First-principles data

| Compound | Symmetry | System | Theory | Remark | Result |
|---|---|---|---|---|---|
| TiN(001)/m-ZrO₂(010)/TiN(001) (+5.5 O/nm²) | - | N atom (bonded to 1 N at 1.35 Å and 3 Ti at 2.01 to 2.06 Å; 2.7 Å from the defect's centre; in the electrode's outer plane) at interstitial O (2.4 Å into the electrode from the electrode's outer plane) in a stack | r2SCAN meta-GGA | one small model of the interface; includes a wider rearrangement of the stack; atoms move off their sites | ground-state Bader charge of N -0.91 e |
| wurtzite GaN | P63mc | N on Ga's site, charge 0, atom: N with 3 N at 1.55 Å, part of the defect | r2SCAN meta-GGA | - | ground-state Bader charge of N -0.01 e; Bader charge difference Δq of N (defective minus pristine crystal) 1.60 e |